DFT results

Sc2GeSb2Te7 (P-3m1) was studied in SCAN+rVV10, where its hole effective mass (harmonic mean over directions) equals 0.378 m_0.
Within HSE06, MgHg4Se2Te3 (I-4m2) (remark: doubtful: the gap is so narrow that the bands may be inverted) is found to have a hole effective mass (harmonic mean over directions) of 0.065 m_0.
Within r2SCAN, In3Y2SbTe6 (Cm) is found to have a hole effective mass (harmonic mean over directions) of 0.283 m_0, a G_VRH of 12.79 GPa, an aggregate Young's modulus Y (VRH) of 31.76 GPa, a largest normal-mode wavenumber at the simulation cell's Brillouin-zone center of 171.7 cm^-1, a mixing enthalpy with respect to R3m InYTe2 and R3m InSbTe2 of 4.502 meV per atom and a Poisson's ratio from the Hill-averaged bulk and shear moduli of 0.242.
Within LDA, Sr2ZnSe2F2 (P-4m2) (remark: doubtful) is found to have a hole effective mass (harmonic mean over directions) of 0.706 m_0.
Within HISS, AgZnVO4 (I-4) (remark: doubtful) is found to have a hole effective mass (harmonic mean over directions) of 5.153 m_0.
Ga2Al3N5 (Imm2) was studied in PBEsol, where its hole effective mass (harmonic mean over directions) equals 0.798 m_0, its G_VRH equals 113.7 GPa, its aggregate Young's modulus Y (VRH) equals 286.0 GPa, its Poisson's ratio from the Hill-averaged bulk and shear moduli equals 0.258 and its empirical Vickers hardness estimate equals 17.17 GPa.
silver aluminum telluride (AgAlTe2) (P-4m2) was studied in PBEsol, where its hole effective mass (harmonic mean over directions) equals 0.194 m_0, its G_VRH equals 16.27 GPa, its aggregate Young's modulus Y (VRH) equals 44.10 GPa, its C11 equals 77.34 GPa and its C12 equals 29.43 GPa.
Within r2SCAN+rVV10, RbGeP (R3m) is found to have a hole effective mass (harmonic mean over directions) of 0.313 m_0.